{"compound": "Pb₂PdBr₆", "space_group": "P2₁/c, monoclinic", "method": "HSE06 hybrid DFT", "calculated band-gap energy [eV]": 2.39}